With rVV10+SOC, we obtain for MgPtCuGa (space group F-43m, #216) an atomic volume of 15.2 Å3/atom.

With DFT (PBEsol), we obtain for ordered Sc0.75Ga0.25N (space group Pmmn, #59) an atomic volume of 10.7 Å3/atom.

Calculations on AuZn4 (space group I4/mmm, #139) with HISS (remark: doubtful: this method may have relaxed the cell to another structure than the given one) yield an atomic volume of 15.3 Å3/atom.

With DFT (r2SCAN), we obtain for CsRbCaCl4 (space group I4mm, #107) an atomic volume of 34.7 Å3/atom.

With PET-OMAD-S (machine-learned potential), we obtain for BaO (space group P63/mmc, #194) (under 4 GPa pressure) an atomic volume of 23.0 Å3/atom.

With DFT (r2SCAN), we obtain for V2Al3 (space group P4/m, #83) an atomic volume of 14.3 Å3/atom.

Calculations on Cs3WO3F3 (space group R3) with BLYP yield an atomic volume of 23.7 Å3/atom.

Calculations on BaCF (space group C2/m) with DFT (r2SCAN) yield an atomic volume of 21.5 Å3/atom.

With rSCAN, we obtain for CuHg2InSe4 (space group I-42m, #121) an atomic volume of 27.1 Å3/atom.

With BEEF-vdW, we obtain for BaNiSi (space group P4/nmm, #129) an atomic volume of 27.4 Å3/atom.

With SevenNet-l3i5 (machine-learned potential), we obtain for Hf2MoCN2 (space group Imm2) an atomic volume of 11.6 Å3/atom.

Calculations on Cd2HgSnS4 (space group Pmm2) with DFT (r2SCAN) yield an atomic volume of 27.5 Å3/atom.

Calculations on BaPdGeSi2 (space group I4mm) with rev-vdW-DF2 yield an atomic volume of 21.1 Å3/atom.

Calculations on In3Al3NP5 (space group P3m1, #156) (under 3 GPa pressure) with HISS yield an atomic volume of 20.3 Å3/atom.

Calculations on Al2W5 (space group R-3m, #166) with OFR2 yield an atomic volume of 15.4 Å3/atom.

Calculations on La3GaIn2 (space group P4/mmm, #123) with DFT (PBEsol) yield an atomic volume of 28.2 Å3/atom.

Calculations on CdAlSbSe (space group R3m) with SevenNet-l3i5 (machine-learned potential) yield an atomic volume of 30.0 Å3/atom.

With DFT (PBEsol), we obtain for TaW2Ti (space group Imm2, #44) an atomic volume of 16.1 Å3/atom.

Calculations on Sc2MnNiAu8 (space group I4/mmm, #139) with DFT (r2SCAN) yield an atomic volume of 17.3 Å3/atom.

Calculations on MgSnTe2 (space group R-3m, #166) (under 0.5 GPa pressure) with DFT (PBEsol) yield an atomic volume of 28.3 Å3/atom.

With HISS, we obtain for MgTi2W (space group P4/mmm, #123) an atomic volume of 17.7 Å3/atom.

With DFT (PBEsol), we obtain for ScMg6Y (space group P4/mmm, #123) an atomic volume of 23.6 Å3/atom.

With DFT (r2SCAN), we obtain for CaMgC4 (space group Cmmm, #65) an atomic volume of 15.1 Å3/atom.

With DFT (r2SCAN), we obtain for Bi3GaO (space group Pm-3m, #221) an atomic volume of 24.4 Å3/atom.